First-principles data

With ωB97X-D3(BJ), we obtain for gaseous WCl5(OH)⁻ (doublet, anion of: pentachloro(hydroxo)tungsten) a shortest centre–ligand W–Cl bond distance of 2.318 Å, a center-to-ligand d_max(W–Cl) of 2.417 Å, a tungsten–oxygen distance of 1.860 Å, a smallest Cl–W–Cl valence angle of 86 °, a maximum bond angle θ(Cl-W-Cl) of 176 ° and a min ∠Cl-W-O of 82 °.

With PBE0-D3(BJ), we obtain for gaseous WCl5(OH) a shortest W-Cl distance, centre to ligand of 2.271 Å, a longest W–Cl coordination distance at the W center of 2.328 Å, a central-atom-to-ligand W-O distance of 1.848 Å, an IAO partial charge of the central W atom of 1.50 e and a Bader partial charge on the W centre of 2.75 e.